{"formula": "HfVS4", "sg": "P-6m2", "case": "spins alternating (0001) planes", "xc": "vdW-DF-C09", "remark": "doubtful: it includes the strain energy of another functional's geometry", "energy relative to the ferromagnetic start [meV per V atom]": 0.13}